Calculated properties

Crystal; Case; Method; Remark; Result
Si(100)-2×1 fully covered by H–Si–Si–NH2 dimers with the same orientation along the row; reaction aniline → NHPh* + H* (by N-H scission, opening one of the surface's Si-Si bonds), 1.18 nm² cell; optB88-vdW//r2SCAN+rVV10; "r2SCAN+rVV10 missed its lab check on barriers; the saddle covers only part of the step"; "reaction barrier from the adsorbed state 1.21 eV; saddle-point energy relative to the isolated reactants 0.45 eV"
OH-terminated SiO2(101) (α-cristobalite, single silanols, 4.9 OH nm⁻²); etch step (*O)3Si(SH) + HF(g) → (*O)3SiF + H2S(g) (HF replacing SH), 1.63 nm² cell; rev-vdW-DF2//r2SCAN+rVV10; r2SCAN+rVV10 missed its lab check on barriers; "activation energy Ea with respect to the adsorbed reactant state 1.36 eV; ΔETS vs. isolated reactants 0.87 eV; reverse activation energy relative to the adsorbed products 1.74 eV"